Computed values

| formula | space group | case | theory | remark | surface energy [J/m2] |
|---|---|---|---|---|---|
| orthorhombic La5FeAg2 | Pbam | (010) surface plane, 18.3 Å slab | AM05 | doubtful: it includes the strain energy of another functional's geometry | 0.87 |
| rhombohedral CaSb | R3m | (11-20) surface plane, 4.8 Å slab | PBEsol | - | 0.66 |
| tetragonal KNaNbOF5 | P4/nmm | (100) surface plane, 11.9 Å slab | PBEsol | - | 0.23 |
| trigonal CoPdNi4 | P3m1 | (11-20) surface plane, 5.1 Å slab | SevenNet-0 (machine-learned potential) | - | 1.91 |
| monoclinic RhPt8Al2 | C2/m | (001) surface plane, 11.8 Å slab | PET-OMat-S (machine-learned potential) | - | 1.71 |
| trigonal Co2NiCu | P3m1 | (11-20) surface plane, 4.9 Å slab | EAM (force field) | - | 2.05 |
| monoclinic TiWNi2Si2 | P21/m | (010) surface plane, 9.0 Å slab | HSE06 | doubtful: it includes the strain energy of another functional's geometry | 2.78 |
| MgCu2GeSe4 | I-42m | (100) surface, 8.6 Å film | PBEsol | - | 0.82 |
| tetragonal Gd2CoAl4Ge2 | I4/mmm | (001) surface plane, 9.7 Å slab | MACE-MPA-0 (machine-learned potential) | - | 0.63 |
| orthorhombic ordered Ga0.5Al0.5N | Pna21 | (010) surface plane, 9.4 Å slab | PBEsol | - | 2.14 |
| orthorhombic CdHg2SSe2 | Cmc21 | (100) surface plane, 6.4 Å slab | vdW-DF2 | doubtful: it includes the strain energy of another functional's geometry | 0.20 |
| monoclinic YScO4 | Cm | (010) surface plane, 7.1 Å slab | HISS | doubtful: it includes the strain energy of another functional's geometry | 1.37 |
| trigonal Ti3TaNb2Ru6 | P-3m1 | (10-10) surface plane, 7.6 Å slab | SevenNet-l3i5 (machine-learned potential) | - | 1.63 |
| orthorhombic Ba3Cu2O5 | Immm | (010) surface plane, 6.1 Å slab | MACE-MPA-0 (machine-learned potential) | - | 0.70 |
| tetragonal Cr5Ir | P4/mmm | (110) surface plane, 4.0 Å slab | optB88-vdW | doubtful: it includes the strain energy of another functional's geometry | 3.09 |
| orthorhombic VIr5 | Cmmm | (010) surface plane, 11.4 Å slab | r²SCAN | - | 2.87 |